Simulation summary

Calculations on SiH4 on clean Si(100)-p(2×2) with buckled dimers (coverage 0.85 per nm², reacted: split into SiH3 (on Si) and H (on Si), 1 Si-H bond opened) with RPBE-D3//r2SCAN+rVV10 (remark: the same calculation in r2SCAN+rVV10 missed its lab check; other products may be lower) yield an energy of reactive adsorption from the gas phase, negative for exothermic adsorption of -1.69 eV.

With rev-vdW-DF2//r2SCAN+rVV10, we obtain for AlEt3 adsorbed on amorphous SiO2 with 4.1 OH per nm² (coverage 0.69 per nm², reacted: split into AlC4H10 (on O) and C2H5 (on Si), 1 Al-C bond opened) (remark: the same calculation in r2SCAN+rVV10 missed its lab check; one small patch, and a learned potential made the glass; counts from the monomer, though the vapour can be largely dimers; the surface is metastable, as it has a lower form; other products may be lower) an energy of reactive adsorption from the gas phase, negative for exothermic adsorption of -1.67 eV.